Computed values

DFT-r2SCAN predicts that the Si_Co substitutional defect at the Σ11 (113) symmetric [1-10]-tilt grain boundary in fluorite CoSi2 (most stable site, one antisite atom per 0.94 nm²) has a r_min(Si-Co), measured from the antisite atom of 2.22 Å, a distance from the Si antisite atom to the nearest other Si atom of 2.31 Å, a Bader partial charge of the Si antisite defect atom of -0.15 e and a Voronoi volume at the Si antisite site of 13.2 Å³.